First-principles data

Within r²SCAN, Ti4NiCu in #123 (remark: metallic, and in good metals electrons carry most of the heat) is found to have a κ_el at 300 K from the Wiedemann–Franz relation of 23 W/m-K, a ratio of bulk to shear moduli (K/G) of 2.38, a longitudinal speed of sound of 6.13 km/s, a shear-wave speed c_s of 3.18 km/s, an average elastic wave velocity v_m of 3.56 km/s, a θ_D of 431 K and a κ_min of 1.2 W/m-K.

Ta2NbSi2 in #127 was studied in r²SCAN (remark: metallic, and in good metals electrons carry most of the heat), where its κ_el at 300 K from the Wiedemann–Franz relation equals 16 W/m-K, its ratio of bulk to shear moduli (K/G) equals 1.71, its longitudinal speed of sound equals 5.98 km/s, its shear-wave speed c_s equals 3.42 km/s, its average elastic wave velocity v_m equals 3.80 km/s, its θ_D equals 452 K and its κ_min equals 1.1 W/m-K.

Within r²SCAN, Ti2Ge in I4/mmm (remark: metallic, and in good metals electrons carry most of the heat) is found to have a κ_el at 300 K from the Wiedemann–Franz relation of 15 W/m-K, a ratio of bulk to shear moduli (K/G) of 1.98, a longitudinal speed of sound of 6.16 km/s, a shear-wave speed c_s of 3.39 km/s, an average elastic wave velocity v_m of 3.78 km/s, a θ_D of 444 K and a κ_min of 1.1 W/m-K.

Within r²SCAN, YbPdH3 in #221 (remark: metallic, and in good metals electrons carry most of the heat) is found to have a κ_el at 300 K from the Wiedemann–Franz relation of 86 W/m-K, a ratio of bulk to shear moduli (K/G) of 2.48, a longitudinal speed of sound of 4.20 km/s, a shear-wave speed c_s of 2.15 km/s, an average elastic wave velocity v_m of 2.41 km/s, a θ_D of 333 K and a κ_min of 1.0 W/m-K.

Within r²SCAN, RhCu8 in #139 (remark: metallic, and in good metals electrons carry most of the heat) is found to have a κ_el at 300 K from the Wiedemann–Franz relation of 160 W/m-K, a ratio of bulk to shear moduli (K/G) of 3.15, a longitudinal speed of sound of 5.09 km/s, a shear-wave speed c_s of 2.40 km/s, an average elastic wave velocity v_m of 2.71 km/s, a θ_D of 354 K and a κ_min of 1.1 W/m-K.

Ti2ZnAl in #123 was studied in r²SCAN (remark: metallic, and in good metals electrons carry most of the heat), where its κ_el at 300 K from the Wiedemann–Franz relation equals 27 W/m-K, its ratio of bulk to shear moduli (K/G) equals 1.58, its longitudinal speed of sound equals 6.59 km/s, its shear-wave speed c_s equals 3.86 km/s, its average elastic wave velocity v_m equals 4.28 km/s, its θ_D equals 508 K and its κ_min equals 1.3 W/m-K.

SrAuGe3 in #107 was studied in r²SCAN (remark: metallic, and in good metals electrons carry most of the heat), where its κ_el at 300 K from the Wiedemann–Franz relation equals 31 W/m-K, its ratio of bulk to shear moduli (K/G) equals 2.54, its longitudinal speed of sound equals 3.81 km/s, its shear-wave speed c_s equals 1.94 km/s, its average elastic wave velocity v_m equals 2.17 km/s, its θ_D equals 232 K and its κ_min equals 0.55 W/m-K.

Within r²SCAN, LaYS2 in #166 (remark: metallic, and in good metals electrons carry most of the heat) is found to have a κ_el at 300 K from the Wiedemann–Franz relation of 35 W/m-K, a ratio of bulk to shear moduli (K/G) of 1.98, a longitudinal speed of sound of 5.40 km/s, a shear-wave speed c_s of 2.96 km/s, an average elastic wave velocity v_m of 3.30 km/s, a θ_D of 345 K and a κ_min of 0.77 W/m-K.